Simulation summary

[r2SCAN meta-GGA] tetragonal CrAgTeF2 [P4/mmm, no. 123]: minimum Cr–F interatomic distance = 1.96 Å, minimum Ag–Te interatomic distance = 2.78 Å
[r2SCAN meta-GGA] tetragonal BiAu2Pd9 [P4/mmm, no. 123]: imaginary part of the interband dielectric function at 0.5 eV = 151, imaginary part of the interband dielectric function at 0.75 eV = 85, imaginary part of the interband dielectric function at 1 eV = 58, imaginary part of the interband dielectric function at 1.25 eV = 39, imaginary part of the interband dielectric function at 1.5 eV = 30, imaginary part of the interband dielectric function at 2 eV = 18
[r2SCAN meta-GGA] trigonal Al2Rh3Mn [P-3m1, no. 164]: interband ε2 averaged over 800–2500 nm = 22
[r2SCAN meta-GGA] triclinic W2CuBiO8 [P-1, no. 2]: elastic constant C11 = 162 GPa, elastic constant C12 = 86.4 GPa, elastic constant C13 = 49.2 GPa, elastic constant C22 = 220 GPa, elastic constant C23 = 77.5 GPa, elastic constant C33 = 109 GPa
[r²SCAN+rVV10] Pd3PtIn2Te6 [P-3m1]: bulk modulus B = 52 GPa
[r2SCAN meta-GGA] monoclinic Zn2Ir4Sr3 [C2/m, no. 12]: abs. cross section per particle volume (small sphere in water, 400–700 nm) = 15 μm²/μm³, abs. cross section per particle volume (small sphere in water, 700–1350 nm) = 6.4 μm²/μm³
[r²SCAN+rVV10] C4H12Cl2CuN20 [P4nc]: n(Cu 3d) per atom summed over filled states = 9.2, normalized first moment of the occupied Cu 3d projected density of states about the VBM = -2.63 eV, n(C 2p) per atom summed over filled states = 1.7, normalized first moment of the occupied C 2p projected density of states about the VBM = -6.56 eV, n(N 2p) per atom summed over filled states = 3.1, normalized first moment of the occupied N 2p projected density of states about the VBM = -5.21 eV
[r2SCAN meta-GGA] Hf2N2Te [P-3m1]: minimum Hf–N interatomic distance = 2.15 Å, minimum Hf–Te interatomic distance = 3.09 Å
[r2SCAN meta-GGA] rhombohedral U3MgCs2O12 [R-3m, no. 166]: n(Cs 5p) per atom summed over filled states = 5.9, occupied Cs 5p band center relative to the Fermi level = -6.69 eV, n(U 6d) per atom summed over filled states = 1.7, occupied U 6d band center relative to the Fermi level = -3.19 eV, n(U 5f) per atom summed over filled states = 2.5, occupied U 5f band center relative to the Fermi level = -1.88 eV
[r²SCAN+U] rhombohedral Pu3CaCs4O12 [R-3, no. 148]: minimum Pu–O interatomic distance = 1.94 Å, minimum Ca–O interatomic distance = 2.47 Å, minimum Cs–O interatomic distance = 3.12 Å
[r2SCAN meta-GGA] hexagonal SnFe3Ti2 [P63/mmc, no. 194]: calculated band gap = 0.00 eV
[r²SCAN+rVV10] Rb2PdBr4Cl2 [I4/mmm]: enthalpy of formation = -1.26 eV atom⁻¹
[r²SCAN+U] orthorhombic BaMnO4B [Pnma, no. 62]: n(Ba 5p) per atom summed over filled states = 5.9, normalized first moment of the occupied Ba 5p projected density of states about the VBM = -11.37 eV, n(Mn 3d) per atom summed over filled states = 4.9, normalized first moment of the occupied Mn 3d projected density of states about the VBM = -3.58 eV, n(B 2p) per atom summed over filled states = 1.1, normalized first moment of the occupied B 2p projected density of states about the VBM = -5.10 eV
[r2SCAN meta-GGA] cubic Sn4Ru4Sr3 [I-43m, no. 217]: total DOS at the Fermi energy calculated with SOC = 0.66 per eV per atom
[r2SCAN meta-GGA] orthorhombic IrYSi2 [Cmcm, no. 63]: total DOS at the Fermi energy calculated with SOC = 0.41 per eV per atom, cohesive energy with SOC = 5.94 eV atom⁻¹
[r²SCAN + spin-orbit coupling] tetragonal CuBaSeF [P4/nmm, no. 129]: valence-band spin splitting Δv = 0.00 meV, valence-band spin-splitting coefficient α = 0.00 eV Å, spin-splitting energy ΔE (CB) = 0.00 meV, coefficient α of the linear-in-k spin splitting in the conduction band = 0.00 eV Å
[r²SCAN+rVV10] α-NaFeO2-type potassium bismuth disulfide: elastic constant C11 = 87.0 GPa, elastic constant C12 = 24.0 GPa, elastic constant C13 = 29.1 GPa, elastic constant C33 = 68.4 GPa, elastic constant C44 = 30.8 GPa, elastic constant C14 = 13.8 GPa
[r2SCAN meta-GGA] orthorhombic TiZrAgS4 [Imm2, no. 44]: enthalpy of formation = -1.38 eV atom⁻¹
[r2SCAN meta-GGA] orthorhombic ZnAuBa [Immm, no. 71]: abs. cross section per particle volume (small sphere in water, 400–700 nm) = 37 μm²/μm³, abs. cross section per particle volume (small sphere in water, 700–1350 nm) = 7.0 μm²/μm³
[r2SCAN meta-GGA] Ca2TiO4 [I4/mmm]: modulus of rigidity (G) = 91.1 GPa, modulus of elasticity = 228 GPa, Poisson ratio = 0.25, ρ_calc = 3.68 g/cm3, bulk modulus −V(∂P/∂V) = 155 GPa, universal anisotropy index (5G_V/GR + KV/KR − 6) = 0.09
[r²SCAN+rVV10] orthorhombic UBa2CsS5 [Immm, no. 71]: magnitude of the Ba quadrupole coupling constant = 33.3 MHz, highest nuclear quadrupole resonance frequency of barium = 17.5 MHz
[r2SCAN meta-GGA] Sr2OI2 [Ibam]: r2SCAN Eg w/o SOC = 3.69 eV
[r²SCAN+U] orthorhombic PuRhSc2O8 [Cmmm, no. 65]: volume per atom = 12.2 Å³/atom
[r²SCAN+U] monoclinic bismuth nickel manganese oxide [C2/c, no. 15]: B/G = 1.92, longitudinal elastic wave velocity (vl) = 5.11 km s⁻¹, shear sound velocity = 2.83 km s⁻¹, average elastic wave velocity vm = 3.15 km s⁻¹, characteristic Debye temperature Θ = 413 K, minimum lattice thermal conductivity = 1.2 W/m-K
[r2SCAN meta-GGA] monoclinic Sn4Ir2Rh [C2/m, no. 12]: density of electronic states at εF = 0.38 per eV per atom
[r2SCAN meta-GGA] orthorhombic In5NbZr6 [Cmmm, no. 65]: interband ε2 averaged over 800–2500 nm = 37
[r²SCAN+U] hexagonal UCeCl6 [P-6, no. 174]: average QTAIM atomic volume of Ce = 19.0 Å3, average QTAIM atomic volume of U = 20.4 Å3, average QTAIM atomic volume of Cl = 27.3 Å3
[r2SCAN meta-GGA] Fe2Rh3Si [Cmmm]: d ln μ/d ln V of the magnetic moment μ = 0.49, bulk modulus −V(∂P/∂V) = 217 GPa
[r2SCAN meta-GGA] hexagonal Pt2CaSi [P6222, no. 180]: reflection dip wavelength λ_dip = 580 nm, dip reflectance = 39 %
[r2SCAN meta-GGA] Zr6CoZn5 [Immm]: mean Bader effective charge QB of Zr = 1.14 e, mean Bader effective charge QB of Co = -1.27 e, mean Bader effective charge QB of Zn = -1.11 e
[r2SCAN meta-GGA] La2TiRh4Sb3 [P-4m2]: mean Bader effective charge QB of La = 1.55 e, mean Bader effective charge QB of Ti = 1.26 e, mean Bader effective charge QB of Rh = -1.00 e, mean Bader effective charge QB of Sb = -0.12 e
[r2SCAN meta-GGA] LaCuGa [Pnma]: unscreened free-carrier plasma energy ħω_p = 3.22 eV, minimum unscreened plasma energy over polarizations = 2.83 eV, lowest plasmon energy ħω_pl = 12.77 eV, −Re(ε)/Im(ε) at a wavelength of 633 nm = 0.00, solar absorptivity of the opaque material = 42 %, daylight transmission at 10 nm thickness = 21 %